At the r2SCAN meta-GGA level, a Zn atom (with a share of the trapped electrons; neighbours O at 1.99, 2.10 and 2.35 Å; nearest metal Ga at 2.37 Å; 3.24 Å from the defect) at an O vacancy holding one H (charge -1; as H on metal; the missing O was bonded to 2 Ga and 2 Zn; nearest metals Ga at 1.6 Å, Ga at 2.1 Å, Zn at 2.4 Å, Zn at 3.3 Å and Zn at 3.4 Å) in amorphous Ga-Zn oxide (Ga:Zn = 2:1) (remark: a learned potential made the glass; metals trap two of the electrons; includes a lasting rearrangement of the glass) shows a defect-induced increase in the s-electron population of the atom's sphere of 0.15.

At the r2SCAN meta-GGA level, a Ga atom (with a share of the trapped electrons; neighbours O at 1.86, 1.91 and 1.93 Å; nearest metal Ga at 2.43 Å; 2.82 Å from the defect) at an O vacancy holding one H (charge -1; as H on metal; the missing O was bonded to 1 Ga and 3 Zn; nearest metals Zn at 1.9 Å, Zn at 2.0 Å, Ga at 2.1 Å, Zn at 2.7 Å and Ga at 2.8 Å) in amorphous phase of In-Ga-Zn-O with 1:3:6 cation stoichiometry (remark: a learned potential made the glass; metals trap two of the electrons, and in HSE06 such forms are almost never as stable as charge +1) shows a defect-induced increase in the s-electron population of the atom's sphere of 0.10.